We ran PBEsol on TiWCP (space group R3m) and found that its ΔEf is -0.58 eV per atom.